Calculated properties

Ga substituting for Si (site 1 of 8) in Si8C7Ge (Pm) (1 in 16) was studied in r²SCAN, where its density of electronic states g(E) within roughly 0.4 eV on either side of the Fermi level equals 0.014 states/eV per atom.
Experiment gives LiBr (Fm-3m) an electronic permittivity of 3.2 (square of refractive index) and a refractive index of 1.784 (at 589 nm, 298 K). B1 lithium bromide was studied in GGA-PBEsol, where its one-third of the trace of the high-frequency dielectric tensor equals 3.573, its zero-frequency electronic refractive index (directional average) equals 1.890 and its linear birefringence (e-ray index minus o-ray index) equals 0.000.
The (100) surface of Ag2NiSn (Pmn21) (6.8 Å film) was studied in r²SCAN, where its computed energy gap equals 0.00 eV.
Within GGA-PBEsol, orthorhombic GaIn2P3 (Cmc21, no. 36) is found to have an electron band mass of 0.07 m₀.